1. zincblende Ge0.5Si0.5, vanadium incorporated on the Ge sublattice, ordered cell, defect charge -1, 2S = 2: r2SCAN distance from V to Si (the 4 nearest Si) 2.43 Å, stretching force constant between V and Si (the 4 nearest Si) 8.0 eV/Å²